Simulation summary

With r2SCAN+rVV10, we obtain for amorphous Te0.56S0.2Sb0.15Se0.09 (remark: a learned potential made the glass; its conductivities tend to be high) a Cahill–Pohl κ_min at room temperature of 0.25 W/m·K, a Cahill–Pohl κ_min in the high-temperature limit of 0.25 W/m·K, a longitudinal acoustic (LA) sound velocity v_LA of 2.22 km/s and a transverse sound speed c_T of 1.20 km/s.
Calculations on amorphous Zn0.78Si0.22O1.22 with r2SCAN+rVV10 (remark: a learned potential made the glass) yield a Cahill–Pohl κ_min at room temperature of 0.97 W/m·K, a Cahill–Pohl κ_min in the high-temperature limit of 1.1 W/m·K, a longitudinal acoustic (LA) sound velocity v_LA of 5.24 km/s and a transverse sound speed c_T of 2.61 km/s.
Calculations on amorphous Al62Si28Zr10 oxide with r2SCAN+rVV10 (remark: a learned potential made the glass) yield a Cahill–Pohl κ_min at room temperature of 1.2 W/m·K, a Cahill–Pohl κ_min in the high-temperature limit of 1.5 W/m·K, a longitudinal acoustic (LA) sound velocity v_LA of 6.73 km/s and a transverse sound speed c_T of 3.75 km/s.
Calculations on amorphous Si0.5B0.25Na0.25O1.5 with r2SCAN+rVV10 (remark: a learned potential made the glass; the cells have voids) yield a Cahill–Pohl κ_min at room temperature of 0.92 W/m·K, a Cahill–Pohl κ_min in the high-temperature limit of 1.0 W/m·K, a longitudinal acoustic (LA) sound velocity v_LA of 4.95 km/s and a transverse sound speed c_T of 2.85 km/s.
Calculations on amorphous Ta0.62Nb0.24La0.14O2.36 with r2SCAN+rVV10 (remark: a learned potential made the glass) yield a Cahill–Pohl κ_min at room temperature of 0.75 W/m·K, a Cahill–Pohl κ_min in the high-temperature limit of 0.81 W/m·K, a longitudinal acoustic (LA) sound velocity v_LA of 4.11 km/s and a transverse sound speed c_T of 2.20 km/s.
Calculations on amorphous Se0.78Ga0.22 with r2SCAN+rVV10 (remark: a learned potential made the glass; its conductivities tend to be high) yield a Cahill–Pohl κ_min at room temperature of 0.29 W/m·K, a Cahill–Pohl κ_min in the high-temperature limit of 0.29 W/m·K, a longitudinal acoustic (LA) sound velocity v_LA of 2.37 km/s and a transverse sound speed c_T of 1.28 km/s.
With r2SCAN+rVV10, we obtain for amorphous silicon aluminum oxynitride (Si0.6Al0.4O1.075N0.483) (remark: a learned potential made the glass) a Cahill–Pohl κ_min at room temperature of 1.4 W/m·K, a Cahill–Pohl κ_min in the high-temperature limit of 1.8 W/m·K, a longitudinal acoustic (LA) sound velocity v_LA of 8.01 km/s and a transverse sound speed c_T of 4.53 km/s.
Calculations on amorphous Se0.58S0.29As0.13 with r2SCAN+rVV10 (remark: a learned potential made the glass; its conductivities tend to be high) yield a Cahill–Pohl κ_min at room temperature of 0.24 W/m·K, a Cahill–Pohl κ_min in the high-temperature limit of 0.24 W/m·K, a longitudinal acoustic (LA) sound velocity v_LA of 2.03 km/s and a transverse sound speed c_T of 1.06 km/s.
With r2SCAN+rVV10, we obtain for amorphous As26Se46Te28 (remark: a learned potential made the glass; its conductivities tend to be high) a Cahill–Pohl κ_min at room temperature of 0.24 W/m·K, a Cahill–Pohl κ_min in the high-temperature limit of 0.25 W/m·K, a longitudinal acoustic (LA) sound velocity v_LA of 2.14 km/s and a transverse sound speed c_T of 1.13 km/s.
Calculations on amorphous Zr46Hf24Ti16Lu14 oxide with r2SCAN+rVV10 (remark: a learned potential made the glass) yield a Cahill–Pohl κ_min at room temperature of 0.99 W/m·K, a Cahill–Pohl κ_min in the high-temperature limit of 1.1 W/m·K, a longitudinal acoustic (LA) sound velocity v_LA of 5.34 km/s and a transverse sound speed c_T of 2.78 km/s.
With r2SCAN+rVV10, we obtain for amorphous Si24Zn14.1O62 (remark: a learned potential made the glass) a Cahill–Pohl κ_min at room temperature of 0.94 W/m·K, a Cahill–Pohl κ_min in the high-temperature limit of 1.1 W/m·K, a longitudinal acoustic (LA) sound velocity v_LA of 5.09 km/s and a transverse sound speed c_T of 2.87 km/s.
Calculations on amorphous Ta0.6Zr0.32Ba0.08O2.22 with r2SCAN+rVV10 (remark: a learned potential made the glass) yield a Cahill–Pohl κ_min at room temperature of 0.85 W/m·K, a Cahill–Pohl κ_min in the high-temperature limit of 0.93 W/m·K, a longitudinal acoustic (LA) sound velocity v_LA of 4.55 km/s and a transverse sound speed c_T of 2.44 km/s.
Calculations on amorphous Si44H38B18 at 1.761 g/cm³ with r2SCAN+rVV10 (remark: a learned potential made the glass; the alloy has partly unmixed) yield a Cahill–Pohl κ_min at room temperature of 1.1 W/m·K, a Cahill–Pohl κ_min in the high-temperature limit of 1.3 W/m·K, a longitudinal acoustic (LA) sound velocity v_LA of 6.32 km/s and a transverse sound speed c_T of 3.72 km/s.
With r2SCAN+rVV10, we obtain for amorphous Ge27Te36Se27S10 (remark: a learned potential made the glass; its conductivities tend to be high) a Cahill–Pohl κ_min at room temperature of 0.26 W/m·K, a Cahill–Pohl κ_min in the high-temperature limit of 0.26 W/m·K, a longitudinal acoustic (LA) sound velocity v_LA of 2.30 km/s and a transverse sound speed c_T of 1.25 km/s.
Calculations on amorphous aluminum silicon oxynitride (Al0.89Si0.11O0.622N0.622) with r2SCAN+rVV10 (remark: a learned potential made the glass) yield a Cahill–Pohl κ_min at room temperature of 1.5 W/m·K, a Cahill–Pohl κ_min in the high-temperature limit of 2.2 W/m·K, a longitudinal acoustic (LA) sound velocity v_LA of 9.08 km/s and a transverse sound speed c_T of 5.20 km/s.
With r2SCAN+rVV10, we obtain for amorphous As0.28Ge0.28Te0.23Se0.21 (remark: a learned potential made the glass; its conductivities tend to be high) a Cahill–Pohl κ_min at room temperature of 0.31 W/m·K, a Cahill–Pohl κ_min in the high-temperature limit of 0.31 W/m·K, a longitudinal acoustic (LA) sound velocity v_LA of 2.55 km/s and a transverse sound speed c_T of 1.39 km/s.
Calculations on amorphous Te0.89Se0.06Ge0.05 with r2SCAN+rVV10 (remark: a learned potential made the glass; its conductivities tend to be high) yield a Cahill–Pohl κ_min at room temperature of 0.22 W/m·K, a Cahill–Pohl κ_min in the high-temperature limit of 0.22 W/m·K, a longitudinal acoustic (LA) sound velocity v_LA of 2.11 km/s and a transverse sound speed c_T of 1.12 km/s.
With r2SCAN+rVV10, we obtain for amorphous hafnium silicon oxynitride (Hf0.6Si0.4O0.8N0.8) (remark: a learned potential made the glass) a Cahill–Pohl κ_min at room temperature of 0.99 W/m·K, a Cahill–Pohl κ_min in the high-temperature limit of 1.1 W/m·K, a longitudinal acoustic (LA) sound velocity v_LA of 5.17 km/s and a transverse sound speed c_T of 2.84 km/s.
Calculations on amorphous ZnGaInOx (Zn:Ga:In = 54:23:23) with r2SCAN+rVV10 (remark: a learned potential made the glass) yield a Cahill–Pohl κ_min at room temperature of 0.90 W/m·K, a Cahill–Pohl κ_min in the high-temperature limit of 1.0 W/m·K, a longitudinal acoustic (LA) sound velocity v_LA of 4.90 km/s and a transverse sound speed c_T of 2.45 km/s.
With r2SCAN+rVV10, we obtain for amorphous Si56N44 at 2.608 g/cm³ (remark: a learned potential made the glass) a Cahill–Pohl κ_min at room temperature of 1.4 W/m·K, a Cahill–Pohl κ_min in the high-temperature limit of 1.9 W/m·K, a longitudinal acoustic (LA) sound velocity v_LA of 8.92 km/s and a transverse sound speed c_T of 5.24 km/s.
With r2SCAN+rVV10, we obtain for amorphous As38Ge22Te40 (remark: a learned potential made the glass; its conductivities tend to be high) a Cahill–Pohl κ_min at room temperature of 0.28 W/m·K, a Cahill–Pohl κ_min in the high-temperature limit of 0.28 W/m·K, a longitudinal acoustic (LA) sound velocity v_LA of 2.41 km/s and a transverse sound speed c_T of 1.29 km/s.
Calculations on amorphous Bi0.46W0.4Te0.14O2.17 with r2SCAN+rVV10 (remark: a learned potential made the glass) yield a Cahill–Pohl κ_min at room temperature of 0.47 W/m·K, a Cahill–Pohl κ_min in the high-temperature limit of 0.49 W/m·K, a longitudinal acoustic (LA) sound velocity v_LA of 2.72 km/s and a transverse sound speed c_T of 1.48 km/s.
With r2SCAN+rVV10, we obtain for amorphous hafnium lanthanum oxynitride (Hf0.54La0.46O1.018N0.501) (remark: a learned potential made the glass) a Cahill–Pohl κ_min at room temperature of 0.73 W/m·K, a Cahill–Pohl κ_min in the high-temperature limit of 0.78 W/m·K, a longitudinal acoustic (LA) sound velocity v_LA of 4.33 km/s and a transverse sound speed c_T of 2.20 km/s.
With r2SCAN+rVV10, we obtain for amorphous Ge23Sn14Si6Te57 (remark: a learned potential made the glass; its conductivities tend to be high) a Cahill–Pohl κ_min at room temperature of 0.27 W/m·K, a Cahill–Pohl κ_min in the high-temperature limit of 0.28 W/m·K, a longitudinal acoustic (LA) sound velocity v_LA of 2.44 km/s and a transverse sound speed c_T of 1.33 km/s.